Q: What does r²SCAN give for Rb2O2H2SeCl4 (Cmc21)?
A: The dE_g/dP is -84.3 meV/GPa, the calculated dE_g/d ln V is 1.29 eV, the calculated volume deformation potential of the minimum direct band gap is 0.53 eV and the bulk modulus of elasticity is 15.3 GPa.

Task: estimate the r2SCAN+rVV10 result for C4H16B10 (No. 15).
Answer: dE_g/dP -167 meV/GPa, calculated dE_g/d ln V 1.78 eV, calculated volume deformation potential of the minimum direct band gap 1.78 eV and bulk modulus of elasticity 10.6 GPa

Task: estimate the r²SCAN result for K2NaTlF6 (No. 225).
Answer: dE_g/dP 53.5 meV/GPa, calculated dE_g/d ln V -2.33 eV, calculated volume deformation potential of the minimum direct band gap -2.33 eV and bulk modulus of elasticity 43.6 GPa

Q: What does r²SCAN give for LaPtCrO6 (P-31c)?
A: The dE_g/dP is 6.1 meV/GPa, the calculated dE_g/d ln V is -0.87 eV, the calculated volume deformation potential of the minimum direct band gap is -1.15 eV, the log-log slope of magnetic moment versus volume is 1.38 and the bulk modulus of elasticity is 144 GPa.

Task: estimate the r2SCAN+U result for Sr2CoRuO6 (No. 12).
Answer: dE_g/dP -0.8 meV/GPa, calculated dE_g/d ln V 0.13 eV, calculated volume deformation potential of the minimum direct band gap 0.10 eV, log-log slope of magnetic moment versus volume 0.23 and bulk modulus of elasticity 162 GPa

Task: estimate the r²SCAN result for K2Mg2Be3F12 (P213).
Answer: dE_g/dP 106 meV/GPa, calculated dE_g/d ln V -4.92 eV, calculated volume deformation potential of the minimum direct band gap -5.07 eV and bulk modulus of elasticity 46.6 GPa

Task: estimate the r²SCAN result for BaCa2MgSi2O8 (No. 164).
Answer: dE_g/dP 45.0 meV/GPa, calculated dE_g/d ln V -5.18 eV, calculated volume deformation potential of the minimum direct band gap -5.18 eV and bulk modulus of elasticity 115 GPa

Q: What does r²SCAN give for SrF3 (No. 11)?
A: The dE_g/dP is -12.3 meV/GPa, the calculated dE_g/d ln V is 0.80 eV, the calculated volume deformation potential of the minimum direct band gap is 0.35 eV, the log-log slope of magnetic moment versus volume is 0.32 and the bulk modulus of elasticity is 64.7 GPa.

Task: estimate the r2SCAN+rVV10 result for Sr2SeS (R-3m).
Answer: dE_g/dP -43.2 meV/GPa, calculated dE_g/d ln V 2.17 eV, calculated volume deformation potential of the minimum direct band gap 1.89 eV and bulk modulus of elasticity 50.3 GPa

When GeS (alpha-SnS type, Pnma) is measured, the bulk modulus is 40.7 GPa.
Q: What does r2SCAN+rVV10 give for GeS (No. 186)?
A: The dE_g/dP is -517 meV/GPa, the calculated dE_g/d ln V is 9.06 eV, the calculated volume deformation potential of the minimum direct band gap is 6.45 eV and the bulk modulus of elasticity is 17.5 GPa.

Task: estimate the r2SCAN+rVV10 result for CsMnAs (No. 129).
Answer: dE_g/dP -132 meV/GPa, calculated dE_g/d ln V 3.12 eV, calculated volume deformation potential of the minimum direct band gap 3.18 eV, log-log slope of magnetic moment versus volume 0.13 and bulk modulus of elasticity 23.5 GPa

Q: What does r²SCAN give for Ba4GaIr2O10 (No. 36)?
A: The dE_g/dP is 3.1 meV/GPa, the calculated dE_g/d ln V is -0.32 eV, the calculated volume deformation potential of the minimum direct band gap is -0.37 eV, the log-log slope of magnetic moment versus volume is 0.32 and the bulk modulus of elasticity is 104 GPa.